We ran LAK on r2SCAN geometries on an O atom (bonded to 3 Ga; 3.51 Å from the defect) at an O vacancy (charge +2; the missing O was bonded to 3 Ga; nearest metals Ga at 1.9 Å, Ga at 1.9 Å, Ga at 2.1 Å, Ga at 3.2 Å and Zn at 3.5 Å) in a-GaZnO (Ga:Zn = 2:1) (remark: such values missed their lab check; a learned potential made the glass; includes a lasting rearrangement of the glass; the sign means little, as η is near 1) and found that its NQCC C_Q for ¹⁷O is -4.58 MHz.

When an O atom (bonded to 3 Ga; 2.48 Å from the defect) at an O vacancy (charge +2; the missing O was bonded to 4 Ga; nearest metals Ga at 2.1 Å, Ga at 2.1 Å, Ga at 2.3 Å, Ga at 2.4 Å and Ga at 3.1 Å) in a-Ga2O3 is calculated with LAK on r2SCAN geometries (remark: such values missed their lab check; a learned potential made the glass), the NQCC C_Q for ¹⁷O is 6.57 MHz.

We ran LAK on r2SCAN geometries on an O atom (bonded to 3 In and 1 Zn; 3.29 Å from the defect) at an O vacancy (charge +2; the missing O was bonded to 4 In; nearest metals In at 2.3 Å, In at 2.7 Å, In at 2.7 Å, In at 2.8 Å and In at 3.4 Å) in amorphous In-Zn oxide (In:Zn = 5:1) (remark: such values missed their lab check; a learned potential made the glass) and found that its NQCC C_Q for ¹⁷O is 3.31 MHz.

We ran r²SCAN on an O atom (bonded to 1 In and 2 Ga; 3.04 Å from the defect) at an O vacancy (charge +2; the missing O was bonded to 3 Ga; nearest metals Ga at 1.8 Å, Ga at 2.0 Å, Ga at 2.3 Å, Ga at 2.5 Å and Ga at 3.2 Å) in a-InGaO (In:Ga = 1:5) (remark: such values missed their lab check; a learned potential made the glass; includes a lasting rearrangement of the glass) and found that its NQCC C_Q for ¹⁷O is 3.62 MHz and its electric field gradient asymmetry parameter is 0.06.

When an O atom (bonded to 3 Ga at 1.85 to 1.99 Å) in amorphous In-Ga oxide (In:Ga = 1:2) (defect-free, quenched sample 3) is calculated with r2SCAN with semicore states (remark: such values missed their lab check; a learned potential made the glass), the NQCC C_Q for ¹⁷O is 4.54 MHz.

When an O atom (bonded to 2 In and 1 Ga; 2.77 Å from the defect) at interstitial H (charge -1; as H on metal; nearest metals In at 1.8 Å, In at 2.0 Å, In at 3.0 Å, In at 3.4 Å and Ga at 3.5 Å) in a-InGaO (In:Ga = 2:1) is calculated with LAK on r2SCAN geometries (remark: such values missed their lab check; a learned potential made the glass; usually not the lowest form at this charge; includes a lasting rearrangement of the glass), the NQCC C_Q for ¹⁷O is 4.27 MHz.

When an O atom (bonded to 2 Ga and 1 Zn; 2.89 Å from the defect) at interstitial H (charge -1; as a hydroxyl; nearest metals Ga at 2.5 Å, In at 2.7 Å, In at 2.9 Å, In at 2.9 Å and In at 3.0 Å) in amorphous oxide with a metal composition of In:Ga:Zn = 3:2:1 is calculated with LAK on r2SCAN geometries (remark: such values missed their lab check; a learned potential made the glass; it may ionize in a larger cell; metals trap two of the electrons, and in HSE06 such forms are almost never as stable as charge +1; includes a lasting rearrangement of the glass), the NQCC C_Q for ¹⁷O is 5.29 MHz.

We ran HSE06 on r2SCAN geometries on an O atom (bonded to 2 In and 1 Ga; 3.77 Å from the defect) at interstitial H (charge +1; as a hydroxyl; nearest metals Ga at 2.4 Å, Ga at 2.7 Å, In at 2.8 Å, In at 2.8 Å and In at 2.8 Å) in a-InGaO (In:Ga = 1:1) (remark: such values missed their lab check; a learned potential made the glass) and found that its NQCC C_Q for ¹⁷O is 4.98 MHz.

When an O atom (bonded to 2 In and 2 Zn; to 2 In and 1 Zn without the defect; 3.44 Å from the defect) at an O vacancy with one H 4.2 Å away (charge +1; as H on metal; the missing O was bonded to 3 In and 1 Zn; the metals nearest to the vacant site are In at 2.0 Å, In at 2.3 Å, In at 2.5 Å, Zn at 2.6 Å and Zn at 2.6 Å) in amorphous In-Zn oxide (In:Zn = 1:1) is calculated with HSE06 on r2SCAN geometries (remark: such values missed their lab check; a learned potential made the glass), the NQCC C_Q for ¹⁷O is -2.34 MHz.

When an O atom (bonded to 3 Zn; 3.07 Å from the defect) at interstitial H (charge -1; as H on metal; nearest metals Zn at 1.7 Å, Zn at 1.8 Å, Zn at 2.7 Å, Zn at 3.0 Å and Zn at 3.3 Å) in a-GaZnO (Ga:Zn = 1:2) is calculated with HSE06 on r2SCAN geometries (remark: such values missed their lab check; a learned potential made the glass; usually not the lowest form at this charge; includes a lasting rearrangement of the glass), the NQCC C_Q for ¹⁷O is 5.25 MHz.

We ran r²SCAN on an O atom (bonded to 1 Ga and 3 Zn; 2.51 Å from the defect) at an O vacancy with one H 2.2 Å away (charge -1; as H on metal; the missing O was bonded to 2 Ga and 2 Zn; the metals nearest to the vacant site are Ga at 1.4 Å, Ga at 1.6 Å, Zn at 2.1 Å, Zn at 2.6 Å and Zn at 2.7 Å) in a-GaZnO (Ga:Zn = 1:1) (remark: such values missed their lab check; a learned potential made the glass; metals trap two of the electrons) and found that its NQCC C_Q for ¹⁷O is 2.89 MHz and its electric field gradient asymmetry parameter is 0.36.

We ran HSE06 on r2SCAN geometries on an O atom (bonded to 2 Ga; 2.79 Å from the defect) at an O vacancy holding one H (charge -1; as H on metal; the missing O was bonded to 2 In, 1 Ga and 1 Zn; nearest metals In at 2.1 Å, Zn at 2.1 Å, Ga at 2.3 Å, In at 2.9 Å and Ga at 3.4 Å) in amorphous oxide with a metal composition of In:Ga:Zn = 2:3:1 (remark: such values missed their lab check; a learned potential made the glass; it may ionize in a larger cell; metals trap two of the electrons, and in HSE06 such forms are almost never as stable as charge +1) and found that its NQCC C_Q for ¹⁷O is -5.00 MHz.

We ran r²SCAN on an O atom (bonded to 1 In, 1 Ga and 1 Zn; to 1 In, 1 Ga and 2 Zn without the defect; 1.75 Å from the defect) at interstitial H (charge -1; as a hydroxyl; nearest metals Zn at 2.6 Å, Zn at 2.6 Å, Zn at 2.6 Å, Ga at 2.6 Å and Zn at 2.8 Å) in amorphous oxide with a metal composition of In:Ga:Zn = 1:3:6 (remark: such values missed their lab check; a learned potential made the glass; it may ionize in a larger cell; metals trap two of the electrons, and in HSE06 such forms are almost never as stable as charge +1; includes a lasting rearrangement of the glass; the sign means little, as η is near 1) and found that its NQCC C_Q for ¹⁷O is -1.76 MHz and its electric field gradient asymmetry parameter is 0.91.

When an O atom (bonded to 1 In, 1 Ga and 1 Zn; 2.74 Å from the defect) at an O vacancy holding two H (charge 0; as two H on metals; the missing O was bonded to 2 Ga and 1 Zn; nearest metals Zn at 1.7 Å, Ga at 1.9 Å, Ga at 2.1 Å, Ga at 3.1 Å and Zn at 3.3 Å) in amorphous In-Ga-Zn oxide (In:Ga:Zn = 1:2:1) is calculated with HSE06 on r2SCAN geometries (remark: such values missed their lab check; a learned potential made the glass), the NQCC C_Q for ¹⁷O is 5.28 MHz.

We ran LAK on r2SCAN geometries on an O atom (bonded to 1 Ga and 2 Zn; 3.04 Å from the defect) at interstitial H (charge -1; as H on metal; nearest metals Zn at 1.6 Å, Zn at 1.7 Å, Zn at 2.5 Å, Zn at 3.0 Å and Ga at 3.0 Å) in a-GaZnO (Ga:Zn = 1:5) (remark: such values missed their lab check; a learned potential made the glass; usually not the lowest form at this charge; includes a lasting rearrangement of the glass) and found that its NQCC C_Q for ¹⁷O is 4.20 MHz.

When an O atom (bonded to 2 In, 1 Ga and 1 Zn; 3.75 Å from the defect) at interstitial H (charge -1; as H on metal; nearest metals Ga at 1.6 Å, Zn at 1.8 Å, Ga at 2.8 Å, Ga at 2.9 Å and In at 3.1 Å) in amorphous oxide with a metal composition of In:Ga:Zn = 1:4:1 is calculated with LAK on r2SCAN geometries (remark: such values missed their lab check; a learned potential made the glass; usually not the lowest form at this charge; includes a lasting rearrangement of the glass), the NQCC C_Q for ¹⁷O is -2.47 MHz.

When an O atom (bonded to 2 In and 1 Ga; 3.92 Å from the defect) at an O vacancy (charge 0; the missing O was bonded to 4 In; nearest metals In at 1.8 Å, In at 2.0 Å, In at 2.4 Å, In at 2.7 Å and In at 3.6 Å) in amorphous oxide with a metal composition of In:Ga:Zn = 4:1:1 is calculated with LAK on r2SCAN geometries (remark: such values missed their lab check; a learned potential made the glass; it may ionize in a larger cell), the NQCC C_Q for ¹⁷O is 3.49 MHz.

We ran HSE06 on r2SCAN geometries on an O atom (bonded to 2 In and 1 Ga; 3.64 Å from the defect) at an O vacancy (charge 0; the missing O was bonded to 1 In, 1 Ga and 1 Zn; nearest metals Ga at 1.7 Å, Zn at 1.8 Å, Zn at 2.6 Å, In at 2.9 Å and Ga at 3.7 Å) in amorphous oxide with a metal composition of In:Ga:Zn = 2:1:2 (remark: such values missed their lab check; a learned potential made the glass) and found that its NQCC C_Q for ¹⁷O is 6.01 MHz.

When an O atom (bonded to 1 In and 3 Zn at 1.89 to 2.10 Å) in a-InZnO (In:Zn = 1:3) (melt-quench model no. 7, without defects) is calculated with LAK on r2SCAN geometries (remark: such values missed their lab check; a learned potential made the glass), the NQCC C_Q for ¹⁷O is -3.68 MHz.

We ran r2SCAN with semicore states on an O atom (bonded to 2 Ga and 1 Zn at 1.81 to 2.27 Å) in a-GaZnO (Ga:Zn = 5:1) (melt-quench model no. 7, without defects) (remark: such values missed their lab check; a learned potential made the glass; the sign means little, as η is near 1) and found that its NQCC C_Q for ¹⁷O is -4.66 MHz.

When an O atom (bonded to 4 In; 2.67 Å from the defect) at an O vacancy with one H 2.5 Å away (charge -1; as H on metal; the missing O was bonded to 4 In; the metals nearest to the vacant site are In at 1.6 Å, In at 1.9 Å, In at 2.4 Å, In at 2.6 Å and Zn at 3.6 Å) in amorphous In-Zn oxide (In:Zn = 2:1) is calculated with LAK on r2SCAN geometries (remark: such values missed their lab check; a learned potential made the glass; it may ionize in a larger cell; metals trap two of the electrons, and in HSE06 such forms are almost never as stable as charge +1), the NQCC C_Q for ¹⁷O is -2.10 MHz.

When an O atom (bonded to 3 In and 1 Zn; 3.31 Å from the defect) at interstitial H (charge -1; as H on metal; nearest metals Ga at 1.8 Å, In at 1.9 Å, Zn at 3.0 Å, In at 3.4 Å and In at 3.4 Å) in amorphous In-Ga-Zn oxide (In:Ga:Zn = 3:1:1) is calculated with LAK on r2SCAN geometries (remark: such values missed their lab check; a learned potential made the glass; usually not the lowest form at this charge), the NQCC C_Q for ¹⁷O is -1.90 MHz.

We ran LAK on r2SCAN geometries on an O atom (bonded to 1 In and 2 Zn; 3.14 Å from the defect) at an O vacancy (charge 0; the missing O was bonded to 1 In and 2 Zn; nearest metals Zn at 1.6 Å, Zn at 1.6 Å, In at 1.9 Å, Zn at 3.3 Å and Zn at 3.4 Å) in a-InZnO (In:Zn = 1:2) (remark: such values missed their lab check; a learned potential made the glass) and found that its NQCC C_Q for ¹⁷O is 5.12 MHz.

When an O atom (bonded to 4 In at 2.13 to 2.41 Å) in a-In2O3 (melt-quench model no. 6, without defects) is calculated with LAK on r2SCAN geometries (remark: such values missed their lab check; a learned potential made the glass), the NQCC C_Q for ¹⁷O is 2.50 MHz.

We ran LAK on r2SCAN geometries on an O atom (bonded to 1 In and 2 Ga; 2.85 Å from the defect) at an O vacancy (charge 0; the missing O was bonded to 2 In and 2 Ga; nearest metals Ga at 1.8 Å, In at 1.9 Å, Ga at 2.4 Å, In at 2.6 Å and Ga at 3.4 Å) in low-density amorphous InGaZnO4 (5.53 g/cm³) (remark: such values missed their lab check; a learned potential made the glass) and found that its NQCC C_Q for ¹⁷O is 5.18 MHz.